{"formula": "monoclinic K3BAs2", "sg": "C2/c, No. 15", "xc": "PBEsol", "energy of formation [eV/atom]": -0.31}